Computed values

Task: estimate the DFT-r2SCAN result for W solute atom at the Σ3 (111) symmetric tilt grain boundary about [1-10] in fcc Ir (one impurity atom per 0.77 nm²) (remark: not checked against measurements).
Answer: free-surface segregation energy, ΔE_seg^FS, relative to substitutional solute in bulk Ir, for the lowest-energy site on either fracture surface (negative = segregation favored) -0.36 eV

Task: estimate the DFT-r2SCAN result for Ti at the coincidence interface of Ir(111) with Ti(0001) (one solute atom per 1.02 nm², matched at 16:13 surface cells, rotated by 13.9°, Ti strained by 2.7% and 2.7%) (remark: not checked against measurements; an idealized interface, with no sites tried inside the Ti; the interface's composition is only metastable; the conductor would break within itself first).
Answer: free-surface segregation energy of a substitutional solute in iridium, segregated to the Ir fracture surface (negative if bound) -0.29 eV

Task: estimate the DFT-r2SCAN result for Ru at the Ir(111)/α-Al2O3(0001) coincidence interface with Al-terminated α-Al2O3 (A = 0.77 nm² per solute, coincidence lattice of 3:1 surface meshes, azimuthal rotation 30°, Al2O3 strained by -1.1% and -1.1%) (remark: not checked against measurements; an idealized interface, with no sites tried inside the Al2O3; the cell's two interfaces act on each other across the thin layer).
Answer: free-surface segregation energy of a substitutional solute in iridium, segregated to the Ir fracture surface (negative if bound) -0.09 eV

Q: What does DFT-r2SCAN give for the Mn impurity at a coherent Ir(111)–Ru(0001) interface (1 solute per 0.77 nm², 1:1 surface unit cell match, twist angle 0°, Ru strain 0.5% and 0.5%) (remark: not checked against measurements; an idealized interface, with no sites tried inside the Ru; the conductor would break within itself first)?
A: The impurity segregation energy at the cleaved Ru surface with respect to a substitutional site in the Ir bulk (negative values favour segregation) is 0.82 eV.